* GaN, aluminum replacing gallium next to boron replacing gallium, charge +1, spin 1/2, about Cs symmetry, nucleus: B with 3 N at 1.53 Å, part of the defect, 2.77 Å from the atom with the most spin: PBEsol on HSE06 geometries isotropic component of the boron-11 hyperfine interaction 1.02 MHz, b(¹¹B) (A∥ = a + 2b) 0.40 MHz, ¹¹B quadrupolar coupling constant C<sub>Q</sub> 3.37 MHz, net unpaired spin inside the atomic Voronoi polyhedron 0.000 electrons
* c-BN, carbon replacing boron next to interstitial hydrogen, charge -1, spin 1/2, about Cs symmetry, nucleus: B with 4 N at 1.54 to 1.57 Å, 2.43 Å from the atom with the most spin, mean of 2 alike: PBEsol on HSE06 geometries (remark: this charge is never the stable one) isotropic component of the boron-11 hyperfine interaction 12.5 MHz, b(¹¹B) (A∥ = a + 2b) 1.57 MHz, ¹¹B quadrupolar coupling constant C<sub>Q</sub> -0.14 MHz, net unpaired spin inside the atomic Voronoi polyhedron 0.020 electrons
* HfSiO<sub>4</sub> (space group I4<sub>1</sub>/amd), boron replacing silicon next to a vacant oxygen site, charge 0, spin 1/2, about Cs symmetry, nucleus: B with 3 O at 1.39 Å, part of the defect, 4.13 Å from the atom with the most spin: HSE06 (remark: in a test radical the isotropic part was over 25% off the all-electron value) isotropic component of the boron-11 hyperfine interaction -1.05 MHz, b(¹¹B) (A∥ = a + 2b) 1.25 MHz
* diamond (C), boron at a substitutional site next to sulfur at a substitutional site, charge 0, spin 1/2, about Cs symmetry, nucleus: B with 3 C at 1.55 to 1.56 Å and 1 S at 1.72 Å, part of the defect, 1.72 Å from the atom with the most spin: DD-PBE0 on HSE06 geometries isotropic component of the boron-11 hyperfine interaction -6.19 MHz, b(¹¹B) (A∥ = a + 2b) 0.86 MHz, ¹¹B quadrupolar coupling constant C<sub>Q</sub> 1.96 MHz, net unpaired spin inside the atomic Voronoi polyhedron 0.006 electrons